Simulation summary

r2SCAN meta-GGA predicts that ordered Sc₀.₁₂₅In₀.₈₇₅N (C2/m) has a lattice constant a of 21.48 Å, a lattice constant b of 3.283 Å and a lattice constant c of 5.678 Å.
r2SCAN meta-GGA predicts that substitutional sodium on the zirconium site (site 1 of 2) in hafnium zirconium tantalum nitride (Hf₃Zr₄TaN₈) (R3̄m) (1 of 8 replaced) has a lattice constant a of 6.413 Å, a lattice constant c of 15.74 Å, a mean distance from the doped site to its 6 nearest neighbours of 2.376 Å and a change in volume per atom of -0.054 %.
r2SCAN meta-GGA predicts that LaFeO3 (Imma) has a lattice constant a of 5.537 Å, a lattice constant b of 7.871 Å and a lattice constant c of 5.607 Å.
r2SCAN meta-GGA gives substitutional calcium on the magnesium site in MgTiZn intermetallic (P4/nmm) (1 of 8 replaced) a lattice constant a of 3.215 Å, a lattice constant c of 10.48 Å, a mean distance from the doped site to its 13 nearest neighbours of 3.174 Å and a change in volume per atom of 3.251 %.
HSE06 hybrid DFT gives substitutional selenium on the iodine site (site 1 of 2) in sodium gallium iodide (Na₂GaI₃) (C2/m) (1 of 15 replaced) a lattice constant a of 7.905 Å, a lattice constant b of 13.79 Å, a lattice constant c of 4.596 Å, a mean distance from the doped site to its 6 nearest neighbours of 2.931 Å and a change in volume per atom of -3.359 %.
r2SCAN meta-GGA gives substitutional cadmium on the indium site in ordered AgIn₀.₅Al₀.₅Te₂ (I4̄) (1 of 5 replaced) a lattice constant a of 6.428 Å, a lattice constant c of 12.50 Å, a mean distance from the doped site to its 4 nearest neighbours of 2.821 Å and a change in volume per atom of -0.331 %.
r2SCAN meta-GGA gives In₆PSb₅ (C2/m) a lattice constant a of 14.31 Å, a lattice constant b of 4.184 Å, a lattice constant c of 12.01 Å, a density of 6.802 g/cm³, a mean distance to the nearest neighbour of 2.911 Å and a β of the conventional cell of 115.5 °.
r2SCAN meta-GGA predicts that sodium barium niobium oxide (NaBaNb₂O₆) (P4/mmm) has a lattice constant a of 5.693 Å and a lattice constant c of 4.038 Å.
r2SCAN meta-GGA predicts that substitutional aluminum on the gallium site in ordered In₀.₇₅Ga₀.₂₅As (Amm2) (1 of 4 replaced) has a lattice constant a of 4.239 Å, a lattice constant b of 16.94 Å, a lattice constant c of 12.02 Å, a mean distance from the doped site to its 4 nearest neighbours of 2.495 Å and a change in volume per atom of -0.037 %.
r2SCAN meta-GGA predicts that Nb2CuAl3 (P63/mmc) has a lattice constant a of 5.125 Å, a lattice constant c of 7.958 Å, a density of 6.059 g/cm³, a mean distance to the nearest neighbour of 2.622 Å and a shortest distance between two atoms of 2.493 Å.
r2SCAN meta-GGA predicts that substitutional tin on the germanium site in MgAg₂GeS₄ (Pmn2₁) (1 of 4 replaced) has a lattice constant a of 7.753 Å, a lattice constant b of 7.096 Å, a lattice constant c of 6.615 Å, a mean distance from the doped site to its 4 nearest neighbours of 2.407 Å and a change in volume per atom of 1.723 %.
r2SCAN meta-GGA predicts that Ag2AlBO4 (I-4) has a lattice constant a of 4.837 Å and a lattice constant c of 7.428 Å.
r2SCAN meta-GGA gives MnAu5Cu2 (Pbam) a lattice constant a of 5.622 Å, a lattice constant b of 11.27 Å and a lattice constant c of 3.997 Å.
r2SCAN meta-GGA gives Ca₃Pt₇Al₂ intermetallic (C2/m) a lattice constant a of 9.570 Å, a lattice constant b of 5.526 Å and a lattice constant c of 8.867 Å.
r2SCAN meta-GGA gives substitutional indium on the silicon site in titanium palladium silicide (TiPdSi) (Pnma) (1 of 8 replaced) a lattice constant a of 6.372 Å, a lattice constant b of 3.811 Å, a lattice constant c of 7.476 Å, a mean distance from the doped site to its 9 nearest neighbours of 2.723 Å and a change in volume per atom of 2.929 %.
DFT (PBEsol) gives lead cadmium telluride (Pb₃CdTe₄) (Cmmm) a lattice constant a of 8.936 Å, a lattice constant b of 12.68 Å and a lattice constant c of 4.482 Å.
HSE06 hybrid DFT predicts that MgSiPAs (Cc) has a lattice constant a of 8.230 Å, a lattice constant b of 8.232 Å, a lattice constant c of 6.590 Å, a density of 2.979 g/cm³, a mean distance to the nearest neighbour of 2.350 Å and a β of the conventional cell of 127.8 °.
r2SCAN meta-GGA predicts that substitutional bismuth on the antimony site in platinum tin antimonide (Pt₅SnSb) (P4/mmm) (1 of 4 replaced) has a lattice constant a of 4.011 Å, a lattice constant c of 7.733 Å, a mean distance from the doped site to its 8 nearest neighbours of 2.770 Å and a change in volume per atom of 1.040 %.
r2SCAN meta-GGA predicts that Zr₂MoAu intermetallic (P4/mmm) has a lattice constant a of 3.415 Å, a lattice constant c of 6.583 Å, a density of 10.28 g/cm³, a mean distance to the nearest neighbour of 2.896 Å and a shortest distance between two atoms of 2.870 Å.
r2SCAN meta-GGA gives ZrNb₅Ir₂ intermetallic (P4̄m2) a lattice constant a of 5.182 Å, a lattice constant c of 5.198 Å, a density of 11.18 g/cm³, a mean distance to the nearest neighbour of 2.660 Å and a mean distance from Nb to its 14 nearest neighbours of 3.014 Å.
r2SCAN meta-GGA gives substitutional lead on the antimony site in copper antimonide (Cu₅Sb) (C2/m) (1 of 6 replaced) a lattice constant a of 8.190 Å, a lattice constant b of 3.769 Å, a lattice constant c of 5.482 Å, a mean distance from the doped site to its 12 nearest neighbours of 2.758 Å and a change in volume per atom of 0.633 %.
r2SCAN meta-GGA gives substitutional hafnium on the niobium site (site 1 of 3) in TiNb₇ intermetallic (I4/mmm) (1 of 28 replaced) a lattice constant a of 4.679 Å, a lattice constant c of 13.18 Å, a mean distance from the doped site to its 8 nearest neighbours of 2.930 Å and a change in volume per atom of 0.698 %.
r2SCAN meta-GGA predicts that substitutional rhenium on the zirconium site in rock-salt ZrN (Fm3̄m) (1 of 16 replaced) has a lattice constant a of 4.567 Å, a mean distance from the doped site to its 6 nearest neighbours of 2.282 Å and a change in volume per atom of -1.259 %.
r2SCAN meta-GGA predicts that lanthanum yttrium antimonide (La₅Y₃Sb₈) (R3̄m) has a lattice constant a of 9.101 Å and a lattice constant c of 22.27 Å.